Calculations on a 2D form of AgAuCl4 (space group C2/c) (1 layer) with rVV10 yield a CBM depth below vacuum of 6.09 eV.
Calculations on I6PdRb2 (101) (space group I4/m) (19.0 Å film) with DFT-HSE06 yield a CBM depth below vacuum of 5.05 eV.
With DFT-r2SCAN, we obtain for a (100) film of BeTl2SiTe4 (about 8 Å thick (on the ordered crystal's own axes), with Se for the outermost Te) a CBM depth below vacuum of 4.91 eV.
With DFT-PBEsol, we obtain for Cd2HgMg2Te5 (100) (space group Imm2) (4.6 Å film) a CBM depth below vacuum of 3.41 eV.
With BEEF-vdW, we obtain for sigma-Ni2O7P2 (010) (space group P21/c) (9.8 Å film) (remark: not the ground state) a CBM depth below vacuum of 6.24 eV.
With rVV10, we obtain for a sheet of MgGeF4 (space group P1) (1 layer) a CBM depth below vacuum of 1.77 eV.
With DFT (LDA), we obtain for AsCoTe (001) (space group P213) (14.8 Å film) a CBM depth below vacuum of 4.80 eV.
Calculations on a 2D form of Mo3S9SeW2 with rVV10 (remark: doubtful) yield a CBM depth below vacuum of 4.14 eV.